[SCAN+rVV10] CrRh₃ (space group Pm3̄m, cubic): magnetic moment per atom = 0.40 μ_B/atom
[N12] FeRh₃Al₂(101) slab (space group P4/mmm, tetragonal), 11.2 Å thin film: magnetic moment per atom = 0.68 μ_B/atom
[OFR2] LiTiSi₂O₆ clinopyroxene (space group C2/c, monoclinic): magnetic moment per atom = 0.10 μ_B/atom
[DFT-r2SCAN] Cr₅Fe₃(010) slab (space group Cmmm, orthorhombic), 5.9 Å thin film (remark: doubtful): magnetic moment per atom = 1.22 μ_B/atom
[r²SCAN+rVV10] Mn₂FePdNi₂(110) slab (space group P4mm, tetragonal), 7.7 Å thin film: magnetic moment per atom = 2.18 μ_B/atom
[DFT-PBEsol] IrCoCuAl(110) slab (space group F4̄3m, cubic), 6.2 Å thin film: magnetic moment per atom = 0.39 μ_B/atom
[DFT-HSE06] IrNi6Ag (space group P4/mmm) (remark: doubtful): magnetic moment per atom = 0.80 μ_B/atom
[DFT-PBEsol] O3-type NaCoO₂(112̄0) slab, 7.2 Å thin film: magnetic moment per atom = 0.40 μ_B/atom
[DFT-HSE06] SrCuMnTe₃(010) slab (space group P2₁/m, monoclinic), 8.3 Å thin film: magnetic moment per atom = 0.67 μ_B/atom
[DFT (LDA)] Mn2RhAuSb2 (space group P-4m2): magnetic moment per atom = 1.33 μ_B/atom
[DFT-HSE06] MgFeIr₂(110) slab (space group Fm3̄m, cubic), 6.4 Å thin film: magnetic moment per atom = 1.09 μ_B/atom
[DFT-r2SCAN] RhCo₃ (space group P6₃/mmc, hexagonal): magnetic moment per atom = 1.62 μ_B/atom
[HISS] Cs₂InCrI₆(110) slab (space group Fm3̄m, cubic), 12.5 Å thin film (remark: not the ground state): magnetic moment per atom = 0.30 μ_B/atom
[MGGAC] Hf4Fe (space group I4/m): magnetic moment per atom = 0.07 μ_B/atom
[DFT-r2SCAN] Ta₃WMn₂, film, in (101) orientation,, roughly 12 Å in thickness, corresponding to a {310} face of the cubic parent: magnetic moment per atom = 0.34 μ_B/atom
[DFT (LDA)] CrMn₃Te₈ (space group R3̄m, rhombohedral), two-dimensional (2D) nanosheet, layer count 2: magnetic moment per atom = 0.94 μ_B/atom
[DFT (LDA)] Fe2Te (space group P-3m1): magnetic moment per atom = 0.91 μ_B/atom
[DFT-r2SCAN] Gd₂CCl (space group R3̄m, rhombohedral): magnetic moment per atom = 3.65 μ_B/atom
[DFT (LDA)] MnNi2Al3, (110) film, about 8 Å thick, with Ga for the outermost Al: magnetic moment per atom = 0.46 μ_B/atom
[DFT-PBEsol] UCoP₂(100) slab (space group P4/nmm, tetragonal), 5.5 Å thin film: magnetic moment per atom = 0.44 μ_B/atom
[DFT (LDA)] Fe₇Co₂(101̄0) slab (space group P3̄m1, trigonal), 6.9 Å thin film: magnetic moment per atom = 2.38 μ_B/atom
[rVV10] MnSbTe (space group P3m1, trigonal), two-dimensional (2D) nanosheet, layer count 3: magnetic moment per atom = 0.92 μ_B/atom
[PBEsol+SOC] VH₄O₂Cl₂ (space group C2/m, monoclinic) (remark: not the ground state): magnetic moment per atom = 0.33 μ_B/atom
[HSE12] Fe₁₀Si (space group C2/m, monoclinic): magnetic moment per atom = 2.55 μ_B/atom